Compound, Case, Functional, Remark, "Reaction energy for substituting O for Si, consuming H₂O(g) and releasing H₂(g) and Si(s) [eV]", "E_seg (vs. equivalent site 4.5 Å deep, negative when this site is preferred) [eV]"
O in place of one Si atom 0.6 Å below the Si-terminated hexagonal MoSi2(10-11) surface, structural relaxation displaces oxygen from the site, rev-vdW-DF2, "this method missed its lab check on pure metals; metastable, as the impurity lies lower away from the site", 0.61, -2.31